{"compound": "gas-phase dissociation GaMe2(SiCl3) → GaMe(SiCl3) + CH3", "method": "ωB97M-V//ωB97X-D3(BJ)", "remark": "not checked against measurements", "D_0 [eV]": 3.18}
{"compound": "Br atom loss from gaseous GeCl2Br to form GeCl2", "method": "r2SCAN-D4//ωB97X-D3(BJ)", "remark": "not checked against measurements", "D_0 [eV]": 1.61}
{"compound": "reaction SnF(NH2)3(g) → SnF(NH2)2(g) + NH2(g)", "method": "ωB97M-V//ωB97X-D3(BJ)", "remark": "not checked against measurements", "D_0 [eV]": 3.12}
{"compound": "gas-phase dissociation SiH3(OSiMe3) → SiH3 + OSiMe3", "method": "B2GP-PLYP-D3(BJ)//ωB97X-D3(BJ)", "remark": "not checked against measurements", "D_0 [eV]": 5.55}
{"compound": "gas-phase dissociation BMe(PH3) → BMe + PH3", "method": "r2SCAN-D4//ωB97X-D3(BJ)", "remark": "not checked against measurements; a ground state's spin is unsure", "D_0 [eV]": 0.83}
{"compound": "the gas-phase dissociation SnH2(NCMe) → SnH(NCMe) + H", "system": "NCMe: acetonitrile", "method": "r2SCAN-D4//ωB97X-D3(BJ)", "remark": "not checked against measurements", "D_0 [eV]": 2.60}
{"compound": "the gas-phase dissociation GeBr2I → GeBrI + Br", "method": "r2SCAN-D4//ωB97X-D3(BJ)", "remark": "not checked against measurements", "D_0 [eV]": 1.79}
{"compound": "the gas-phase dissociation AlCl3(PMe3) → AlCl2(PMe3) + Cl", "method": "PBE0-D3(BJ)//ωB97X-D3(BJ)", "remark": "not checked against measurements", "D_0 [eV]": 5.17}